[r²SCAN+rVV10] hydroxylated monoclinic ZrO2 (-111) facet with 4.5 μ-OH groups per nm², surface Zr atom (bonded to 6 O, and to O of the adsorbate; 1.7 Å below the adsorbate-free surface's top heavy atom) beside intact adsorbed iPrOH, 0.75 nm⁻² coverage (remark: a bond of the surface opens): minimum Zr–O bond length = 2.07 Å, Zr-O bond length (max) = 2.24 Å, Zr–O(ads) bond length = 2.24 Å